BiTlSe₂ (space group R3̄m, rhombohedral), at a temperature of 300 K by r²SCAN+rVV10 → lattice thermal conductivity along the a axis within a single 100 nm grain 1.0 W m-1 K-1, κ_L along b in a single 100 nm grain 1.0 W m-1 K-1, lattice thermal conductivity κ_L of an individual 100 nm crystallite along the c axis 0.73 W m-1 K-1